According to HSE06@PBE, the mercury indium gallium selenide HgInGaSe₄ (space group Aem2) (at 2 GPa) has a calculated energy gap of 1.1 eV.

According to r2SCAN meta-GGA, the indium gallium oxide InGaO₃ (space group R3c) (+4.5% uniaxial strain along [0001]) has a strain energy Es of 14.21 meV atom⁻¹ and a stress along the uniaxial loading direction (positive for tension) of 9.258 GPa.